Calculated properties

| Crystal | Space group | Case | Functional | Remark | Electron affinity (EA) [eV] | lab value |
|---|---|---|---|---|---|---|
| CuBiS2 | Fdd2 | (010) surface, 9.7 Å film | r²SCAN+D4 | doubtful: the cells may differ in a second way, such as a distortion that only some of them made, so their differences needn't come from the stated change | 3.8 | - |
| diamond cubic Si | Fd-3m | (311) surface, 13.1 Å film, hydrogen-capped | DFT-LDA | - | 4.0 | - |
| Al5As3Sb2 | Imm2, #44 | (100) slab, 8.3 Å thick film | PBEsol+D3 | - | 4.2 | - |
| GeBiGaTe4 | C2/m, #12 | two-dimensional crystal, 2-layer | r²SCAN+SOC | - | 4.5 | - |
| BaAgVTe3 | P21/m | (001) surface, 9.5 Å film | MS1 | - | 4.8 | - |
| CsVCl6 | C2/m, #12 | (010) slab, 6.9 Å thick film | HSE03 | - | 5.9 | - |
| SrCa5Se6 | C2/m, #12 | (010) slab, 18.9 Å thick film | HISS | - | 2.2 | - |
| Sr3BeN2O | P4/mmm, #123 | (110) slab, 5.3 Å thick film | BEEF-vdW | - | 2.4 | - |
| SnO2 | Pnma, #62 | (001) slab, 16.9 Å thick film | DFT (PBEsol) | - | 6.7 | SnO2 (P42/mnm): electron affinity = 4.9 eV |
| CdSbP | C2 | (100) surface, 4.4 Å film | HISS | - | 3.3 | - |
| RbICl | P-1, #2 | (100) slab, 4.6 Å thick film | HSE06 hybrid DFT | - | 3.1 | - |
| Hf2ZrS4Se2 | - | two-dimensional crystal | SCAN | - | 5.1 | - |
| Pb5CdSe6 | C2/m, #12 | (010) slab, 19.1 Å thick film | optPBE-vdW | - | 4.1 | - |
| RbLiSe | P4/nmm, #129 | (100) slab, 20.5 Å thick film | DFT-LDA | - | 2.2 | - |
| Gd2O3 | - | (11-20) surface slab, thickness ~7 Å, Sc replacing the outermost Gd atoms | HISS | - | 1.7 | - |
| FrZnBi | P-6m2, #187 | (11-20) slab, 11.7 Å thick film | HSE06 hybrid DFT | - | 2.8 | - |